Simulation summary

| crystal | space group | case | theory | remark | surface energy σ [J m⁻²] | lab value |
|---|---|---|---|---|---|---|
| orthorhombic titanium monosilicide (100) surface | Cmmm | 3.6 Å thick film | r²SCAN+rVV10 | doubtful: it includes the strain energy of another functional's geometry | 1.8 | - |
| tetragonal TiWRh2 (110) surface | P4/mmm | 7.9 Å thick film | r²SCAN | doubtful: it includes the strain energy of another functional's geometry | 2.6 | - |
| hexagonal close-packed aluminum (11-20) surface | - | 7.1 Å thick film | PBE | - | 1.0 | Al (Fm-3m): mean surface energy 0.98 J/m² (solid-vapor surface) |
| CdSiCS | P3m1 | (11-20) surface, 10.0 Å film | PET-OMAD-S (machine-learned potential) | - | 0.4 | - |
| Li | Im-3m | (110) surface, 14.6 Å film | BLYP | - | 0.3 | - |
| cubic cobalt (110) surface | Fm-3m | 8.7 Å thick film | MEAM (force field) | - | 2.1 | Co (Fm-3m): mean surface energy 2.282 J/m² (high temperature, near melting point) |
| orthorhombic HfSnO4 (010) surface | Cmmm | 6.9 Å thick film | SevenNet-0 (machine-learned potential) | - | 0.9 | - |
| face-centered cubic elemental silver (111) surface | - | 7.2 Å thick film | EAM (force field) | - | 0.6 | Ag (Fm-3m): mean surface energy 1.14 J/m² |